Calculated properties

Compound, Case, Functional, Remark, Result
"hydroxylated m-HfO2(-111) (2.3 terminal OH/nm², 2.3 bridging OH/nm²)", "reaction O-H* + Ru(EtCp)2 → O-Ru(EtCp)* + EtCpH (Ru(EtCp)2 = bis(ethylcyclopentadienyl)ruthenium), 1.31 nm² surface unit cell, gas-phase pressure of 10 Pa", transition-state theory on r²SCAN+rVV10, this method missed its lab check on sticking probabilities; an upper limit, "log10 of the net turnover frequency in s⁻¹ at 150 °C, neglecting competing reactions -14.1; log10 of the net turnover frequency in s⁻¹ at 250 °C, neglecting competing reactions -10.5; log10 of the net turnover frequency in s⁻¹ at 350 °C, neglecting competing reactions -8.4; log10 of the net turnover frequency in s⁻¹ at 450 °C, neglecting competing reactions -7.2"
"H-terminated Ge(100)-(2×1), one H per surface dimer atom", "reaction Ge-H* + MoOCl4 → Ge-MoOCl3* + HCl, 1.28 nm² surface unit cell, gas-phase pressure of 10 Pa", transition-state theory on rev-vdW-DF2//r²SCAN+rVV10, this method missed its lab check on sticking probabilities; an electron probably moves on adsorption; the path was followed in a higher electronic state; with estimated vibrations, "log10 of the net turnover frequency in s⁻¹ at 150 °C, neglecting competing reactions -1.0; log10 of the net turnover frequency in s⁻¹ at 250 °C, neglecting competing reactions -0.8; log10 of the net turnover frequency in s⁻¹ at 350 °C, neglecting competing reactions -0.7; log10 of the net turnover frequency in s⁻¹ at 450 °C, neglecting competing reactions -0.5"
(2×1)-reconstructed Si(100) with each dimer capped by one OH and one H (OH groups all on the same side of the row), "reaction O-H* + Ru(dmbd)(CO)3 → O-Ru(CO)3(dmbd·H)* (Ru(dmbd)(CO)3 = tricarbonyl(2,3-dimethylbutadiene)ruthenium), 1.18 nm² surface unit cell, gas-phase pressure of 10 Pa", transition-state theory on rev-vdW-DF2//r²SCAN+rVV10, "this method missed its lab check on sticking probabilities; the product can fall back, so it assumes a further step that takes 1 s; the saddle may be that of another motion", "log10 of the net turnover frequency in s⁻¹ at 150 °C, neglecting competing reactions -12.9; log10 of the net turnover frequency in s⁻¹ at 250 °C, neglecting competing reactions -13.4; log10 of the net turnover frequency in s⁻¹ at 350 °C, neglecting competing reactions -13.7; log10 of the net turnover frequency in s⁻¹ at 450 °C, neglecting competing reactions -13.9"
"disordered RuO2 layer on Ru(0001), with 3.8 OH per nm² (a model of ruthenium's native oxide)", "reaction C5H7O2* + H2O → Hacac + OH* at a full inhibitor layer of acetylacetone (enol) (bound by Hacac + OH* → C5H7O2* + H2O; 2.5 per nm²), 1.57 nm² cell, gas at 10 Pa", transition-state theory on optB88-vdW//r²SCAN+rVV10, r2SCAN+rVV10 missed its lab check on layers' densities and losses; a higher saddle may lie on the way; a structure isn't fully relaxed; an unconfirmed saddle; its electronic state is in doubt; one patch of a glass that a learned potential made; the loss may only thin the layer; the saddle covers only an earlier part of the step, "log10 of the net turnover frequency in s⁻¹ at 150 °C, neglecting competing reactions -1.7; log10 of the net turnover frequency in s⁻¹ at 250 °C, neglecting competing reactions -0.5; log10 of the net turnover frequency in s⁻¹ at 350 °C, neglecting competing reactions -0.1; log10 of the net turnover frequency in s⁻¹ at 450 °C, neglecting competing reactions 0.1"
bare W(110), "reaction MoCl5 → MoCl4* + Cl* at a full inhibitor layer of CF3C2H4SH (bound by CF3C2H4SH → C3H4SF3* + ½ H2; 6.1 per nm²), 1.48 nm² cell, gas at 10 Pa", transition-state theory on r²SCAN+rVV10, "not checked against measurements; an inhibitor lifts off the surface, over an unknown barrier; from a constrained structure, not a true saddle; includes a rearrangement of the surface; the final products' energy is unknown; the inhibitors move aside, over an unknown barrier; the top may be a constrained point on the way into the layer; with estimated vibrations", "log10 of the net turnover frequency in s⁻¹ at 250 °C, neglecting competing reactions -33.6; log10 of the net turnover frequency in s⁻¹ at 400 °C, neglecting competing reactions -26.4; log10 of the net turnover frequency in s⁻¹ at 550 °C, neglecting competing reactions -21.8"
"TiN (100), bare", "reaction [C6H5N]H* + NiCp2 → [C6H5N]Ni(C5H5)* + CpH (NiCp2 = bis(cyclopentadienyl)nickel) at a full inhibitor layer of aniline (bound by aniline → C6H6N* + ½ H2; 4.5 per nm²), less one molecule per cell,, 1.78 nm² surface unit cell, gas-phase pressure of 10 Pa", transition-state theory on r²SCAN+rVV10, not checked against measurements; a spectator ligand has slipped on or left its metal; with estimated vibrations, "log10 of the net turnover frequency in s⁻¹ at 150 °C, neglecting competing reactions -26.2; log10 of the net turnover frequency in s⁻¹ at 250 °C, neglecting competing reactions -21.1; log10 of the net turnover frequency in s⁻¹ at 350 °C, neglecting competing reactions -17.7"
OH-terminated amorphous SiO2 (4.1 OH nm⁻²), "reaction C7H5O2* + H* → PhCOOH at a full inhibitor layer of benzoic acid (bound by PhCOOH + OH* → C7H5O2* + H2O; 3.4 per nm²), slab cell with a surface area of 1.45 nm²", transition-state theory on rev-vdW-DF2//r²SCAN+rVV10, r2SCAN+rVV10 missed its lab check on layers' densities and losses; an unconfirmed saddle; one patch of a glass that a learned potential made; the loss may only thin the layer; the slab has a lower form; with estimated vibrations, "log10 of the net turnover frequency in s⁻¹ at 150 °C, neglecting competing reactions 1.5; log10 of the net turnover frequency in s⁻¹ at 250 °C, neglecting competing reactions 4.8; log10 of the net turnover frequency in s⁻¹ at 350 °C, neglecting competing reactions 6.7; log10 of the net turnover frequency in s⁻¹ at 450 °C, neglecting competing reactions 7.9"
Ru(0001) (clean surface), "reaction [C4H10O3Si]* + Ru(tmm)(CO)3 → [C4H10O3Si]Ru(tmm)(CO)2* + CO (Ru(tmm)(CO)3 = tricarbonyl(trimethylenemethane)ruthenium) at a full inhibitor layer of butyltrihydroxysilane (bound by Si(nBu)(OH)3 → SiC4H11O3* + ½ H2; 5.1 per nm²), less one molecule per cell,, 1.57 nm² surface unit cell, gas-phase pressure of 10 Pa", transition-state theory on rev-vdW-DF2//r²SCAN+rVV10, not checked against measurements; the reference layer relaxed to a lower form; with estimated vibrations, "log10 of the net turnover frequency in s⁻¹ at 150 °C, neglecting competing reactions -25.3; log10 of the net turnover frequency in s⁻¹ at 250 °C, neglecting competing reactions -20.7; log10 of the net turnover frequency in s⁻¹ at 350 °C, neglecting competing reactions -17.5"
amorphous Al2O3 with 7.2 OH per nm², "reaction O-H* + AlMe2(OiPr) → O-AlMe2* + iPrOH (AlMe2(OiPr) = isopropoxodimethylaluminium) at a full inhibitor layer of (dimethylamino)trimethylsilane (bound by SiMe3(NMe2) + H* → SiC3H9* + C2H7N; 2.7 per nm²), 1.11 nm² cell, gas at 10 Pa", transition-state theory on ωB97M-V//r²SCAN+rVV10, not checked against measurements; one patch of a glass that a learned potential made; the slab has a lower form; the top may be a constrained point on the way into the layer; with estimated vibrations, "log10 of the net turnover frequency in s⁻¹ at 150 °C, neglecting competing reactions -0.6; log10 of the net turnover frequency in s⁻¹ at 250 °C, neglecting competing reactions -1.3; log10 of the net turnover frequency in s⁻¹ at 350 °C, neglecting competing reactions -1.8"
"β-Si3N4(0001) with 6.0 OH and 6.0 NH per nm², carrying the product of Ru(chd)(CO)3 → Ru(chd)(CO)2* + CO", "reaction Ru(chd)(CO)2* + H2 → Ru(chd)(CO)2(H2) (which leaves the surface), 1.50 nm² surface unit cell, gas-phase pressure of 10 Pa", transition-state theory on r²SCAN+rVV10, not checked against measurements; the reference surface relaxed to a lower form; the slab has a lower form, "log10 of the net turnover frequency in s⁻¹ at 150 °C, neglecting competing reactions -0.5; log10 of the net turnover frequency in s⁻¹ at 250 °C, neglecting competing reactions 0.4; log10 of the net turnover frequency in s⁻¹ at 350 °C, neglecting competing reactions 1.1; log10 of the net turnover frequency in s⁻¹ at 450 °C, neglecting competing reactions 1.5"
hydroxylated rutile SnO2 (110) slab with 4.7 terminal OH/nm² and 4.7 bridging OH/nm², "reaction Ru(tmm)(CO)3 → Ru(tmm)(CO)2* + CO (Ru(tmm)(CO)3 = tricarbonyl(trimethylenemethane)ruthenium) at a full inhibitor layer of (dimethylamino)trimethylsilane (bound by SiMe3(NMe2) + H* → SiC3H9* + C2H7N; 2.3 per nm²), less one molecule per cell,, 1.29 nm² surface unit cell, gas-phase pressure of 10 Pa", transition-state theory on HSE06-D3(BJ)//r²SCAN+rVV10, not checked against measurements; an unconfirmed saddle; sensitive to the slab's thickness; with estimated vibrations, "log10 of the net turnover frequency in s⁻¹ at 150 °C, neglecting competing reactions -13.5; log10 of the net turnover frequency in s⁻¹ at 250 °C, neglecting competing reactions -10.9; log10 of the net turnover frequency in s⁻¹ at 350 °C, neglecting competing reactions -9.1"
Cu(111) (clean surface), "reaction C4H7O2* → C3H7* + CO2 at a full inhibitor layer of butanoic acid (bound by nPrCOOH → C4H7O2* + ½ H2; 6.1 per nm²), slab cell with a surface area of 1.48 nm²", transition-state theory on rev-vdW-DF2//r²SCAN+rVV10, r2SCAN+rVV10 missed its lab check on layers' densities and losses; faster ways of decomposing weren't searched; with estimated vibrations, "log10 of the net turnover frequency in s⁻¹ at 150 °C, neglecting competing reactions -19.0; log10 of the net turnover frequency in s⁻¹ at 250 °C, neglecting competing reactions -12.9; log10 of the net turnover frequency in s⁻¹ at 350 °C, neglecting competing reactions -8.7; log10 of the net turnover frequency in s⁻¹ at 450 °C, neglecting competing reactions -5.7"